Calculated properties

crystal & symmetry & case & theory & remark & result \\
\hline
initially bare rutile TiO2(110), after replacing 1.7 O per nm² by S & - & reaction O(surface) + H2S(g) → S(surface) + H2O(g), A = 1.15 nm² per surface cell & rev-vdW-DF2//r²SCAN+rVV10 & not checked against measurements; sensitive to the slab's thickness & mean differential reaction energy over the range from zero to this coverage 0.67 eV; mean energy change of the reaction on going from 0.9 nm⁻² to this coverage 0.67 eV \\
rocksalt-structured GaN with 16.7% of its cation sites taken by Be and 16.7% by Ti & - & 0 GPa, Ga32Be8Ti8N48 quasirandom supercell, single configuration & r²SCAN+rVV10 & - & average volume per cation 18.60 Å^3 \\
amorphous oxide with a metal composition of In:Ga:Zn = 2:1:3 & - & O atom (neighbours Zn at 1.94 Å (which has 4 O), Zn at 1.94 Å (5 O), Zn at 2.10 Å (4 O), In at 2.19 Å (6 O)), melt-quench model no. 6, without defects, 1 eV smearing, energy calibration from the experimental ZnO peak position & r²SCAN with half a core hole & such values missed their lab check; a learned potential made the glass & onset energy of the oxygen K-edge NEXAFS spectrum at the 0.25 Mb level 531.70 eV; E_centroid (O K-edge XAS, 528–548 eV) 539.00 eV; O K-edge XAS peak position (1st of 4 peaks) 533.9 eV; photon energy of O K-edge absorption peak 2 of 4 536.8 eV; O K-edge XAS peak energy E_peak (3rd of 4) 538.3 eV; O K-edge NEXAFS peak position (4th of 4) 543.4 eV \\
3C-SiC & F-43m & Ag on Si's site, 3C polytype, charge -2, spin 1/2, about C3v symmetry, nucleus: Si with 4 C at 1.84 to 1.91 Å, 1.84 Å from the atom with the most spin, mean of 3 alike & PBEsol on HSE06 geometries & a mean over unlike nuclei or directions & atomic spin population (Voronoi partitioning) 0.010 electrons \\
reaction Si(SiH3)(OH)2-SiH3 + H2O (Si-Si cleavage, aqueous, Si cluster model) & - & 1 further explicit water, in pure water, an alternative to the lowest path found, direct path with no adduct & ωB97M-V/C-PCM//B3LYP-D4 & this method missed its lab check & Gibbs free energy barrier at 25 °C (largest rise from the reactants or any preceding minimum) 121.8 kJ/mol \\
reaction of SiH2(SiH3)-H with H3O⁺ in water that cleaves the Si-H bond by acid hydrolysis (cluster model of silicon) & - & direct reaction in 1 M etchant without forming an adduct, 3 extra explicit solvent waters & ωB97M-V/SMD//B3LYP-D4 & this method missed its lab check; probably too high, as the hydronium must stay beside the bond & ΔE_el(separated reactants → reactant complex) -16.5 kJ/mol; apparent electronic barrier ΔE‡ from the separated reactants, Si-O forms, Si-H breaks and 2 H transfers 78.3 kJ/mol \\
the first intermediate in the aqueous cleavage of the Ga-As bond of Ga(OH)2(H2O)-AsH2 (a cluster model of GaAs) by HF & - & 2 further explicit waters, etchant at 1 mol/L, a path on which the metal first binds the new group; at this point: with the bond whole and a new group other than water on the metal & B3LYP-D4/C-PCM & - & interatomic distance r(Ga-As) for the bond to the departing group 2.419 Å; length of the new Ga-F bond 1.864 Å; ∠(new ligand–central atom–leaving group) 115 deg \\
alpha-quartz silicon(IV) oxide & - & C substitutional on Si paired with Na in an interstitial position (C_{Si}–Na_{i}), charge 0, spin 1/2, about C1 symmetry, nucleus: Si with 4 O at 1.60 to 1.65 Å, 2.65 Å from the atom with the most spin & HSE06 & the isotropic part lacks core polarization & Si-29 contact hyperfine constant -18.1 MHz; axial component b of the ²⁹Si hyperfine tensor (A∥ = a + 2b) -2.02 MHz \\
β-trisilicon tetranitride & - & C substitutional on Si paired with a Hf substitutional on Si (C_{Si}–Hf_{Si}), charge state -2 & r2SCAN & such values missed their lab check & initial-state N 1s core-level shift ΔE_B with respect to the perfect crystal for the atom at 3.2 Å from the defect centre -1.33 eV; initial-state Si 2p core-level shift ΔE_B with respect to the perfect crystal for the atom at 3.3 Å from the defect centre -1.78 eV; initial-state ΔE_B(N 1s), defective minus perfect crystal, for a single atom 3.4 Å from the defect centre (lower signed value of 2 site types there) -1.57 eV; N 1s BE shift vs. defect-free bulk in the initial-state approximation (single atom 3.4 Å from the defect centre, higher-valued of 2 environments at this distance) -1.50 eV; initial-state ΔE_B(Si 2p), defective minus perfect crystal, for a single atom 3.5 Å from the defect centre (lower signed value of 2 site types there) -1.04 eV; Si 2p BE shift vs. defect-free bulk in the initial-state approximation (single atom 3.5 Å from the defect centre, higher-valued of 2 environments at this distance) -0.86 eV \\
amorphous oxide with a metal composition of In:Ga:Zn = 3:2:1 & - & O atom (bonded to 2 In and 2 Zn; 3.90 Å from the defect) at interstitial H (charge +1; as a hydroxyl; nearest metals Ga at 2.4 Å, Zn at 2.7 Å, In at 2.7 Å, Ga at 2.8 Å and In at 3.2 Å) & HSE06 on r²SCAN geometries & such values missed their lab check; a learned potential made the glass & C_Q(¹⁷O) -1.62 MHz \\
gas-phase dissociative ionization e⁻ + BPhCl2 → BCl2 + Ph⁺ + 2 e⁻ & - & - & PBE0-D3(BJ)//ωB97X-D3(BJ) & not checked against measurements & thermochemical threshold at 0 K 13.22 eV \\
non-crystalline In-Zn oxide of metal composition In:Zn = 5:1 & - & O atom (bonded to 4 In; 2.97 Å from the defect) at an O vacancy holding one H (charge -1; as H on metal; the missing O was bonded to 3 In; nearest metals In at 1.7 Å, In at 1.9 Å, In at 2.3 Å, Zn at 3.0 Å and In at 3.8 Å) & LAK on r²SCAN geometries & such values missed their lab check; a learned potential made the glass; it may ionize in a larger cell; metals trap two of the electrons, and in HSE06 such forms are almost never as stable as charge +1 & C_Q(¹⁷O) 2.26 MHz \\
freestanding (0001)-oriented film of wurtzite ZnO (P63mc, 6 cation layers thick) & - & 2×2 cell (36 Å²), adsorbed ion pairs at 3 per cell, Cl⁻ on the positive face, H⁺ on the negative face & PBEsol on r²SCAN+rVV10 geometries & not checked against measurements; unsure, as the film's gap is nearly or fully closed in r2SCAN+rVV10; sensitive to the arrangement of H & ΔE_vac (P+ surface minus P− surface) 5.54 eV \\
aqueous half-reaction [Cu(NO3)3(H2O)3]⁻ + e⁻ ⇌ [Cu(NO3)3(H2O)]²⁻ + 2 H2O & - & ligand, in any protonation state: nitrate & ωB97M-V/SMD//B3LYP-D4 with 12 explicit outer waters & the method's mean absolute error on like measurements is 0.19 V & standard reduction potential on the SHE scale 0.10 V \\
LaF3 (0001) & - & ligand transfer F* + SiHCl3 → Cl* + SiHFCl2, which hands Cl to a top La atom (originally bonded to 9 F), A = 1.33 nm² per surface cell & r²SCAN+rVV10 & other bonds change too & Bader charge of the reacting F at the TS -0.89 e; Bader charge of the reacting Si at the TS 3.01 e; Bader charge of the reacting Cl at the TS -0.72 e \\
splitting of the Si–Si bond of the SiGe model cluster SiF3-Si(GeH3)3 in water with OH⁻ as the etching species & - & plus 3 explicit H2O, etchant conc. 1 M, proceeding associatively & ωB97M-V/C-PCM//B3LYP-D4 & this method missed its lab check & Gibbs free energy of the fourth transition state (H transfer) relative to the separated reactants at 25 °C -57.8 kJ/mol; relative Gibbs energy of the post-reaction complex (25 °C, separated reactants as zero) -169.4 kJ/mol \\